Calculated properties

Q: What does r²SCAN+rVV10 give for HfPd5 (F-43m, #216) (at 10 GPa)?
A: The D(E) averaged from about 0.2 eV below to about 0.2 eV above E_F is 0.619 states/eV per atom.

Q: What does revTPSS give for TiWAl4 (Amm2)?
A: The D(E) averaged from about 0.2 eV below to about 0.2 eV above E_F is 0.600 states/eV per atom.

Q: What does LDA give for ordered NiGe0.5Si0.5 (Pmm2, #25)?
A: The D(E) averaged from about 0.2 eV below to about 0.2 eV above E_F is 0.311 states/eV per atom and the average electron speed at the Fermi level is 5.863 10⁵ m/s.

Task: estimate the PBE result for BaAl2 (P4/nmm, #129).
Answer: D(E) averaged from about 0.2 eV below to about 0.2 eV above E_F 0.276 states/eV per atom

Q: What does PBEsol give for TaNb2C3 (I4/mmm, #139)?
A: The D(E) averaged from about 0.2 eV below to about 0.2 eV above E_F is 0.300 states/eV per atom.

Task: estimate the revTPSS result for RuNi3CuAl5 (P4mm).
Answer: D(E) averaged from about 0.2 eV below to about 0.2 eV above E_F 0.322 states/eV per atom

Q: What does PBE give for HfZr2CN2 (I4mm, #107) (+2.4% biaxial strain in the (001) plane)?
A: The D(E) averaged from about 0.2 eV below to about 0.2 eV above E_F is 0.287 states/eV per atom, the strain energy is 23.33 meV/atom and the average in-plane stress (tensile positive) is 11.93 GPa.

Q: What does revTPSS give for PtNiGe2 (Pmc2_1, #26)?
A: The D(E) averaged from about 0.2 eV below to about 0.2 eV above E_F is 0.280 states/eV per atom.

Task: estimate the GFN1-xTB (tight binding) result for PbSi3CGe3 (R3m) (at 6 GPa).
Answer: D(E) averaged from about 0.2 eV below to about 0.2 eV above E_F 0.230 states/eV per atom

Task: estimate the LDA result for Ag3Cu3Sn2 (Pmm2) (-0.75% biaxial strain in the (001) plane).
Answer: D(E) averaged from about 0.2 eV below to about 0.2 eV above E_F 0.270 states/eV per atom

Task: estimate the r²SCAN+SOC result for ZrReS4 (P-6m2, #187) (-0.5% biaxial strain in the (0001) plane).
Answer: D(E) averaged from about 0.2 eV below to about 0.2 eV above E_F 0.554 states/eV per atom

Task: estimate the r2SCAN result for Bi2RuAlO6 (P4/mmm) (at 8 GPa).
Answer: D(E) averaged from about 0.2 eV below to about 0.2 eV above E_F 0.203 states/eV per atom, spin polarisation near the Fermi level -61.77 % and largest local spin magnetic moment μ_spin 0.929 μB

Q: What does PBEsol give for Ti2NbVSi4 (Pmmm) (+1.5% biaxial strain in the (001) plane)?
A: The D(E) averaged from about 0.2 eV below to about 0.2 eV above E_F is 0.578 states/eV per atom, the strain energy is 3.379 meV/atom and the average in-plane stress (tensile positive) is 2.572 GPa.

Task: estimate the PBE result for PdAgAuIn (P3m1) (on the lattice of PdAgCuIn).
Answer: D(E) averaged from about 0.2 eV below to about 0.2 eV above E_F 0.329 states/eV per atom and average electron speed at the Fermi level 8.823 10⁵ m/s

Task: estimate the PBE result for Ba2HfMnO6 (P4/mmm) (on the lattice of Ba2TiMnO6) (remark: doubtful).
Answer: D(E) averaged from about 0.2 eV below to about 0.2 eV above E_F 0.139 states/eV per atom and spin polarisation near the Fermi level 96.69 %

Q: What does PBEsol give for rock salt LaSe (Fm-3m, #225)?
A: The D(E) averaged from about 0.2 eV below to about 0.2 eV above E_F is 0.584 states/eV per atom and the average electron speed at the Fermi level is 7.019 10⁵ m/s.